[WC] hexagonal TiSi₂C₃ (No. 186), N_C center (next to 4 Si), 16.7% N substitution (remark: doubtful: the cell isn't fully relaxed): theoretical maximum gap around the Fermi energy = 0.512 eV, theoretical E_gap (HOMO-LUMO) = 0.000 eV
[DFT-PBEsol] rhombohedral MgCdSn₂O₆ (No. 146): theoretical maximum gap around the Fermi energy = 1.736 eV, theoretical E_gap (HOMO-LUMO) = 1.736 eV